{"compound": "Heusler TiRu2Si(110) surface", "system": "slab thickness = 14.7 Å", "method": "r2SCAN+SOC", "WF [eV]": 4.3}
{"compound": "orthorhombic K4Cu2AsSb", "space_group": "Amm2, #38", "system": "point defect Ge_{As}, site fraction 1/4", "method": "r2SCAN+rVV10", "total spin magnetic moment of the cell [Bohr magnetons]": 1, "largest local spin magnetic moment μ_spin [Bohr magnetons]": 0.170}
{"compound": "monoclinic La3Ni4Ga2(010) surface", "space_group": "C2/m, #12", "system": "slab thickness = 6.3 Å", "method": "vdW-DF2", "WF [eV]": 3.3}
{"compound": "rhombohedral CuRhF6", "space_group": "R-3, #148", "method": "r2SCAN-L", "largest local spin magnetic moment μ_spin [Bohr magnetons]": 0.884}
{"compound": "monoclinic Ni2Pd2Au3In2", "space_group": "Cm, #8", "method": "HSEsol", "density of states N(E) averaged over approximately EF ± 0.4 eV [states/eV per atom]": 0.305, "formation energy referenced to the C2/m phases of Pd4Au3In2 and Ni4Au3In2 [meV per atom]": 26.59}
{"compound": "FePd6In", "space_group": "P4/mmm", "method": "optPBE-vdW", "density of states N(E) averaged over approximately EF ± 0.4 eV [states/eV per atom]": 0.839, "spin polarisation of the electronic states near the Fermi level [%]": -20.46, "largest local spin magnetic moment μ_spin [Bohr magnetons]": 3.208}
{"compound": "tetragonal MoMnNi14", "space_group": "P4/mmm, #123", "system": "point defect Mn_{Ni}^{0} (site 2 of 5), 32-atom host supercell", "method": "r2SCAN", "average outward relaxation of the first-neighbor shell around the defect [Å]": 0.026, "maximum displacement of a host atom from its unrelaxed position [Å]": 0.039}
{"compound": "orthorhombic FeCoB2", "space_group": "Amm2, #38", "system": "point defect Cr_{Fe}, site fraction 1/6", "method": "PBEsol", "lattice constant a [Å]": 2.987, "b-axis length [Å]": 2.827, "cell length c [Å]": 7.290, "⟨d⟩ from the doped site to its 7 NNs [Å]": 2.140, "per-atom volume change ΔV/V0 [%]": 0.713}
{"compound": "cubic MgYCu2", "space_group": "Fm-3m, #225", "system": "point defect La_{Y}, site fraction 1/8", "method": "r2SCAN", "substitutional energy [eV]": 0.3}
{"compound": "triclinic BaRh2F12", "space_group": "P-1, #2", "system": "2D sheet, N = 2 layers", "method": "HISS", "EA [eV]": 8.5}
{"compound": "GaPO2S2", "space_group": "P1", "system": "Sb substituting for P, 1 in 6", "method": "MACE-MPA-0 (machine-learned potential)", "substitutional energy [eV]": 2.4}
{"compound": "tetragonal La2CuZn4Al3", "space_group": "P-4m2, #115", "method": "r2SCAN", "enthalpy of formation [eV atom⁻¹]": -0.4}
{"compound": "Ruddlesden–Popper Sr3V2O7", "system": "point defect As_{O} (site 2 of 3), site fraction 1/28", "method": "PBEsol", "remark": "doubtful", "substitutional energy [eV]": 6.2}
{"compound": "orthorhombic Cu2HgSnSe2Te2", "space_group": "Fmm2, #42", "system": "point defect Se_{Te}^{0}, 32-atom host supercell", "method": "BEEF-vdW", "density of states N(E) averaged over approximately EF ± 0.4 eV [states/eV per atom]": 0.171}
{"compound": "tetragonal ScRhCu2", "space_group": "I4/mmm, #139", "method": "LDA", "elastic tensor component C13 [GPa]": 131.8, "elastic tensor component C33 [GPa]": 241.1, "elastic tensor component C44 [GPa]": 100.2, "νH": 0.315, "longitudinal wave velocity of the polycrystalline aggregate [km s⁻¹]": 5.616, "isotropic aggregate VS [km s⁻¹]": 2.917}
{"compound": "Fe4PtNi", "space_group": "Pmmm", "system": "(110) surface, 6.2 Å film", "method": "LDA", "magnetic moment per atom [μB per atom]": 2.0}
{"compound": "rhombohedral PtAgBi6", "space_group": "R-3, #148", "system": "point defect Cd_{Ag}, site fraction 1/4", "method": "r2SCAN+SOC", "substitutional energy [eV]": -0.2}
{"compound": "tetragonal SrPd2GaSi", "space_group": "P4/nmm, #129", "system": "point defect V_{Si}^{0}, 40-atom host supercell", "method": "r2SCAN+SOC", "density of states N(E) averaged over approximately EF ± 0.4 eV [states/eV per atom]": 0.490}
{"compound": "orthorhombic CuBiSe2", "space_group": "Pnma, #62", "method": "PBEsol", "bulk modulus K [GPa]": 53}
{"compound": "monoclinic BaSbSe2F", "space_group": "P2_1/c, #14", "method": "HSE06+D3", "theoretical minimum vertical band gap [eV]": 2.029}
{"compound": "orthorhombic In4HgSe3", "space_group": "Pmn2_1, #31", "method": "r2SCAN", "cell volume per atom [Å3/atom]": 33}
{"compound": "monoclinic Cd4ZnS3Se2(010) surface", "space_group": "Cm, #8", "system": "slab thickness = 6.2 Å", "method": "HSE06", "EA [eV]": 3.7}
{"compound": "tetragonal ScPd4As2", "space_group": "P4_2/mnm, #136", "method": "r2SCAN-L", "remark": "doubtful: it includes the strain energy of another functional's geometry", "enthalpy of formation [eV atom⁻¹]": -0.6}
{"compound": "tetragonal CaYPd5Si2", "space_group": "P4/mmm, #123", "system": "point defect Sc_{Y}, site fraction 1/4", "method": "r2SCAN", "density of states N(E) averaged over approximately EF ± 0.4 eV [states/eV per atom]": 0.445}